| Formula | System | Functional | Remark | Mean inverse phonon lifetime at 1 THz from defect-induced force-constant changes alone [ns⁻¹] |
|---|---|---|---|---|
| β-gallium sesquioxide | Rh incorporated on the Ga sublattice (Rh_{Ga}), octahedral Ga site, neutral, 1e20 defects/cm³ | PBEsol (partly with r²SCAN force constants) + T-matrix and Boltzmann transport | the same calculation in r2SCAN missed its lab check; the longest shear waves are probably too slow | 0.10 |